| compound | space group | case | theory | remark | result |
|---|---|---|---|---|---|
| substitutional N at the O site in a-InGaZnO with In:Ga:Zn = 3:1:1 | - | oxygen position formerly bound to one zinc (1.92 Å) and two indium atoms (2.06, 2.08 Å) | HSE06 (relaxed in HSE06) | a learned potential made the glass; not checked against measurements, and a related check on crystals missed; one site in one model; includes a lasting rearrangement of the glass | defect correlation energy U_eff -0.29 eV |
| a-SiO$_2$ on a-InGaZnO$_4$ | - | Zn atom (bonded to 4 O at 1.88 to 2.05 Å; 2.5 Å from the defect's centre; 0.6 Å into the amorphous InGaZnO4 from the interface) at interstitial H (charge +1; 0.6 Å into the amorphous SiO2 from the interface) in a stack | HSE06 ΔSCF | atoms' shifts narrowly missed their lab check; one small model of the interface | XPS binding-energy shift of Zn 2p from the same atom's defect-free value 1.15 eV |
| hafnon (hafnium silicate) | - | aluminum-titanium pair (Al$_{\mathrm{Si}}$–Ti$_{\mathrm{Hf}}$), charge 0, spin 1/2, about Cs symmetry, nucleus: Al with 4 O at 1.70 to 1.83 Å, part of the defect, 1.83 Å from the atom with the most spin | DD-PBE0 on HSE06 geometries | the sign means little, as η is near 1 | ²⁷Al C$_Q$ 13.3 MHz |
| reaction 4 ZrCpCl3(g) + 6 H2(g) + 2 SiH4(g) → ZrSi2(s) + 3 ZrCl4(g) + 10 C2H4(g) | - | - | RPBE//rev-vdW-DF2 | this method missed its lab check, putting depositions too far uphill | E$_{elec}$(products) − E$_{elec}$(reactants) 0.98 eV; Gibbs free energy of reaction at 200 °C and 1 bar partial pressure of each gas 0.32 eV; Gibbs free energy of reaction at 300 °C and 1 bar partial pressure of each gas -0.06 eV; Gibbs free energy of reaction at 400 °C and 1 bar partial pressure of each gas -0.40 eV |
| F at the Σ9 (114)[1-10] symmetric tilt grain boundary in fcc Cu | - | substituting for Cu, 3.69 solute atoms per nm² | PBEsol + Landauer transport | the same calculation in r2SCAN missed its lab check on pure metals' clean boundaries; a lower structure may exist; the solute changed the boundary's structure; may not be converged | change in specific resistance relative to the clean grain boundary 0.271 fΩ m²; areal resistance 0.389 fΩ m²; 1 − T̄ (T̄ = mean electron transmission probability) 30.6 %; Landauer conductance per unit cross-sectional area 0.7876 ×10¹⁵ S/m² |
| gas-phase ligand-exchange reaction SiHCl(CH$_3$)$_2$ + Al(CH$_3$)$_3$ → SiH(CH$_3$)$_3$ + Al(CH$_3$)$_2$Cl | - | - | r²SCAN-D4//ωB97X-D3(BJ) | not checked against measurements | activation enthalpy ΔH‡ at 298 K for the singlet pathway from isolated reactants 70.3 kJ mol⁻¹ |
| the reaction Rh(cod)(Cp)* + O* → Rh(cyclo[CCHCHCHCH])(cod)* + OH* on Rh(111) | - | cod: 1,5-cyclooctadiene | harmonic transition-state theory on optB88-vdW//rev-vdW-DF2 | the same calculation in rev-vdW-DF2 missed its lab check on barriers; an adsorbate's ring lies on the surface, and has nearly left its metal | common logarithm of the rate constant of the back reaction in s⁻¹ per site, at 300 °C and unit coverages -10.7 |
| clean (10$\bar{1}$0) surface of wurtzite ZnO | - | C atom (in C2H3O2; bonded to 2 O and C) of reacted acetic acid (split into C2H3O2 (on Zn) and H (on O)), areal coverage of 0.75 per square nanometer | r²SCAN ΔSCF on r²SCAN+rVV10 geometries | other products may be lower; less sure, as electrons probably drifted into a level that the hole pulls down | BE(C 1s) relative to E$_{vac}$ of the surface prior to adsorption (single-line experimental calibration) 293.57 eV |
| mono-H-terminated Ge(110), one H per top-layer Ge | - | etch step (*Ge)(*GeH)2GeF + F(g) → (*GeH)2GeF2 + *Ge• (F• breaking the Ge-Ge back bond), 1.36 nm^2 surface supercell | HSE06-D3(BJ)//r²SCAN+rVV10 with a ωB97M-V cluster correction | not checked against measurements | reaction energy from the separated reactants to the product -2.97 eV |
| wurtzite aluminum nitride | P6$_3$mc, No. 186 | titanium-zinc pair (Ti$_{\mathrm{Al}}$–Zn$_{\mathrm{Al}}$), charge -1, spin 1/2, about Cs symmetry, nucleus: Ti with 4 N at 1.90 to 2.10 Å, part of the defect and with the most spin | DFT-HSE06 | transition-metal guests' couplings missed their lab check; the orbital term is left out, and may be large | ⁴⁷Ti anisotropic hyperfine coupling b (A∥ = a + 2b) 16.0 MHz |
| amorphous mixed oxide of indium, gallium and zinc in the atomic proportions 3:2:1 | - | In atom (neighbours O at 2.03, 2.07, 2.14, 2.14 and 2.31 Å; nearest metal In at 3.02 Å; 2.53 Å from the defect) at an O vacancy with one H 3.1 Å away (charge 0; as H on metal; the missing O was bonded to 2 In and 2 Ga; the metals nearest to the vacant site are Zn at 2.2 Å, In at 2.2 Å, In at 2.3 Å, In at 2.5 Å and Ga at 3.6 Å) | DFT-r2SCAN | a learned potential made the glass; it may ionize in a larger cell; this form is never the stable one in HSE06 | s contribution to the local spin moment in the PAW sphere 0.008 electrons; p-orbital spin population in the atom's PAW sphere 0.001 electrons; d-orbital spin population in the atom's PAW sphere 0.001 electrons |
| bare germanium (001) wafer surface, 2×1 reconstructed | - | reaction P (second layer) + Ge (top layer) → P (top layer) + Ge (second layer) (direct exchange between the top two layers; the two bonded atoms swap places directly, with no adatom or vacancy to help), periodic surface cell, 2.56 nm² | RPBE//r²SCAN+rVV10 | not checked against measurements; the reference surface relaxed to a lower form | reaction energy ΔE -0.04 eV; reaction energy for forming the product at the most favorable site found -0.08 eV |
| indium zinc oxide (amorphous, 1 In per 5 Zn) | - | Zn atom (bonded to 4 O; 3.77 Å from the defect) at an O vacancy (charge +2; the missing O was bonded to 1 In and 3 Zn; nearest metals Zn at 1.7 Å, Zn at 1.9 Å, Zn at 2.5 Å, In at 2.7 Å and Zn at 3.3 Å) | HSE06 on r²SCAN geometries | such values missed their lab check; a learned potential made the glass; includes a lasting rearrangement of the glass | zinc-67 quadrupolar coupling C_Q -23.1 MHz |
| monoclinic ordered In$_{0.125}$Al$_{0.875}$N | Cm, No. 8 | iridium substitutional on indium (Ir$_{\mathrm{In}}$), alloy with ordered site occupancies | r²SCAN with HSE06 band edges | - | zero-phonon line for hole capture in charge state 0 2.44 eV; Franck–Condon shift for hole capture at charge 0 0.63 eV; average phonon energy for hole capture in charge state 0 78 meV; Huang–Rhys factor S (lower bound, hole capture, q = 0) 8.1; classical barrier for nonradiative hole capture in charge state 0 1.29 eV; luminescence band width at 300 K for capture of a hole by the defect with charge 0 0.55 eV |
| an O vacancy with added Cl near the interface of Al2O3 on cation-terminated In0.5Ga0.5As(001) | - | 0.1 Å into the In0.5Ga0.5As from interface 1, the upper cation-terminated (001) face of In0.5Ga0.5As against Al2O3 | DFT-HSE06 | one site in one model; shallow levels aren't counted; includes a wider rearrangement of the stack | equilibrium defect charge state across the full band gap of In$_{0.5}$Ga$_{0.5}$As 1 e |
| Si(111) with one Si-Cl bond per outermost atom, of which 5.2 per nm² are converted to Si-F | - | recoil ejection of SiF from the surface, recoil: 7.684 eV to whole SiF, direction: outward normal, Si-Si bonds to surface: 3, depth of group's Si below highest atom: 2.06 Å, cell: 1.15 nm², temperature: 0 K, one trajectory | r²SCAN molecular dynamics | - | magnetisation integrated within the SiF group's atomic spheres at t = 9.41 fs 0.00 Bohr magnetons; magnetisation integrated within the SiF group's atomic spheres at t = 19.96 fs 0.00 Bohr magnetons; magnetisation integrated within the SiF group's atomic spheres at t = 33.5 fs 0.20 Bohr magnetons; magnetisation integrated within the SiF group's atomic spheres at t = 49.78 fs 0.08 Bohr magnetons; magnetisation integrated within the SiF group's atomic spheres at t = 67.86 fs 0.09 Bohr magnetons; magnetisation integrated within the SiF group's atomic spheres at t = 90.69 fs 0.13 Bohr magnetons |
| H_i defect in amorphous In-Sn-Zn oxide, cation ratio In:Sn:Zn = 4:1:1 | - | mean over 3 sites with 2 In around the hydroxyl's O | DFT-HSE06 | a learned potential made the glass; not checked against measurements | minimum single-hop proton migration barrier to another O, q = +1 0.61 eV |
| cubic trinickel silicide | Pm$\bar{3}$m, No. 221 | tungsten substitutional on nickel (W$_{\mathrm{Ni}}$) | DFT-r2SCAN | - | Bader charge on W 0.60 e; local magnetic moment on W 0 Bohr magnetons; relaxation volume 8.0 Å³; nearest W–Ni separation 2.50 Å; nearest W–Si separation 2.58 Å |
| zincblende gallium arsenide | - | carbon-tellurium pair (C$_{\mathrm{As}}$–Te$_{\mathrm{As}}$), in the q = 0 charge state | DFT-r2SCAN | - | q$_{Bader}$(Ga) for one atom 1.4 Å from the defect center 0.81 e; mean QTAIM charge q(Ga) of 2 atoms 2.8 Å from the centre of the defect 0.82 e; mean QTAIM charge q(Ga) of 2 atoms 3.4 Å from the centre of the defect 0.64 e; q$_{Bader}$(Ga) for one atom 3.9 Å from the defect center 0.81 e; mean QTAIM charge q(As) of 2 atoms 4.4 Å from the centre of the defect -0.67 e; q$_{Bader}$(Ga) for one atom 4.5 Å from the defect center 0.65 e |
| GaN(10$\bar{1}$0) with each uppermost Ga singly capped by F and each uppermost N by H, at 6.1 adsorbed HF per nm² | - | 0.99 nm^2 surface supercell | r²SCAN+rVV10 | a rebuilt layer, which a real surface needn't reach | shift of the vacuum level from the unmodified surface, relative to the potential deep in the slab 0.72 eV |
| cubic copper(I) iodide | F$\bar{4}$3m, No. 216 | under uniaxial tension along [110], all other stress components relaxed | RPBE | - | σ$_{true}$ at 15% tensile strain 3.36 GPa |
| CoSi$_2$(110), Co/Si-terminated: C$_2$H$_4$* → 2 CH$_2$* | - | - | rev-vdW-DF2 | - | TS bond distance of the cleaving C–C bond 2.25 Å; ν$_{imag}$ of the transition state (magnitude, slab frozen) 264 cm⁻¹; net Bader charge on the adsorbate in the activated complex -1.20 e; zero-point energy correction to the forward activation energy -0.11 eV |
| β-phase Ga$_2$O$_3$ (C2/m) at a doping level of 3.2×10²¹ cm⁻³ (Bi substituting for 8.33% of the Ga atoms) | - | periodic neutral impurity centers, 6 O in the first coordination shell, pristine r2SCAN lattice vectors, non-SOC calculation | DFT-r2SCAN | not checked against measurements; one dopant per cell can't show mixed charge states | no. of free carriers per dopant (host conduction or valence band) 0.00 |
| amorphous In2O3 | - | In atom (bonded to 6 O; 3.68 Å from the defect) at an O vacancy with one H 2.1 Å away (charge -1; as H on metal; the missing O was bonded to 3 In; the metals nearest to the vacant site are In at 1.6 Å, In at 1.8 Å, In at 2.1 Å, In at 3.6 Å and In at 3.8 Å) | DFT-r2SCAN | not checked against measurements; a learned potential made the glass; it may ionize in a larger cell; metals trap two of the electrons, and in HSE06 such forms are almost never as stable as charge +1; without the cell's charged background, about 0.2 eV higher per unit of positive charge; with the core hole its sign may differ | initial-state chemical shift of the In 1s binding energy from its mean in the defect-free film -0.33 eV; In 1s BE shift (initial state only, same atom, defective minus pristine) -0.09 eV |